Simulation summary

PBEsol run on In2 N3 Sc1 in #71 finished: bulk modulus K = 189 GPa
HSEsol run on Y4InSe2S in I4/mmm finished: bulk modulus K = 79 GPa